compound; case; method; result
aqueous [HfF(OH)5]²⁻ ion; octahedral, S = 0; B3LYP-D4/C-PCM with no outer waters; "Hf–F bond length 2.065 Å; shortest Hf–O(hydroxo) bond distance 2.101 Å; largest Hf–O(hydroxido) bond distance 2.119 Å"
aqueous [HfF(OH)4(H2O)]⁻; octahedral, singlet; B3LYP-D4/C-PCM with no outer waters; "Hf–F bond length 2.052 Å; shortest Hf–O(hydroxo) bond distance 2.039 Å; largest Hf–O(hydroxido) bond distance 2.080 Å; bond length R(Hf–OH₂) 2.397 Å"
aqueous-phase [HfF2(H2O)6]2+; snub disphenoid, spin singlet; B3LYP-D4/C-PCM with no outer waters; "Hf–F bond length 1.975 Å; distance from Hf to the nearest coordinated water oxygen 2.260 Å; Hf–H2O bond length (max) 2.334 Å"